Calculations on ruthenium (#225) (in shear on (001) along [110], other stresses relaxed) with DFT-r2SCAN (remark: past the first instability in r2SCAN) yield a shortest Ru–Ru bond length at peak stress among bonds present in the unstrained crystal of 2.57 Å and a max. Ru-Ru interatomic distance at max. stress (zero-strain neighbor list) of 2.95 Å.